First-principles data

PBEsol gives layered LiCoO2 (R-3m) (+1.5% uniaxial strain along [0001]) (remark: doubtful) a static dielectric constant of 16.8.
r2SCAN+rVV10 gives Pt1 Se2 Te2 V1 (P2/m) (remark: doubtful: it includes the strain energy of another functional's geometry) a ΔE$_f$ of -0.49 eV/atom.
PBEsol gives RhAl3 (P-6m2) an atomic volume of 15.2 Å³ per atom.
PET-MAD-S 1.6+D3(BJ) (machine-learned potential) predicts that GaAl$_2$BN$_4$ (Cm, No. 8) has an atomic volume of 9.3 Å³ per atom.
PBE+D3(BJ) predicts that LiCaMg$_2$ (P4/mmm, No. 123) (+3.6% biaxial strain in the (001) plane, other dimensions held) has a density of states within about 0.2 eV of the Fermi energy of 0.558 states/eV per atom and a mean biaxial stress (tension positive) of 1.908 GPa.
In the lab, RuSi (β, B2, Pm-3m) at ambient pressure shows a density of 8.5 g/cm³. PBE predicts that CsCl-type ruthenium monosilicide (Pm$\bar{3}$m, No. 221) (at 4.5 GPa) has a density of 8.619 g/cm3, an average nearest-neighbor distance of 2.528 Å and a shortest Ru nearest-neighbor distance of 2.528 Å.
MACE-MPA-0 (machine-learned potential) predicts that CaCdBe$_6$S$_8$ (P$\bar{4}$2m, No. 111) (remark: without LO-TO splitting) has a highest phonon wavenumber at q = 0 (without LO–TO splitting) of 557 cm-1.
AM05 predicts that ZrSi3O8 (Fmm2) (+3% biaxial strain in the (100) plane) has a strain energy of 14.68 meV per atom and a mean biaxial stress (tension positive) of 3.831 GPa.